| formula | theory | remark | forward activation energy from the local minimum immediately preceding the transition state [eV] | E$_{TS}$ − E(local minimum just after the TS) [eV] |
|---|---|---|---|---|
| CHNH dissociation into HCN and H on RuAl(110) | non-spin-polarized r2SCAN+rVV10//rev-vdW-DF2 | the same calculation in rev-vdW-DF2 missed its lab check; these minima needn't be the lowest | 1.244 | 1.563 |